{"compound": "TlTaS4", "space_group": "C2/c", "method": "HSE06", "theoretical direct band gap [eV]": 1.67, "theoretical band gap with SOC [eV]": 1.65, "theoretical minimum direct band gap with spin-orbit coupling [eV]": 1.65}